{"compound": "amorphous InGaZnO4 with a low mass density of 4.75 g cm⁻³", "system": "O atom (bonded to 2 Ga and 1 Zn at 1.83 to 1.94 Å), quenched sample no. 3, free of defects", "method": "r2SCAN with semicore states", "remark": "such values missed their lab check; a learned potential made the glass", "C_Q(¹⁷O) [MHz]": 4.56}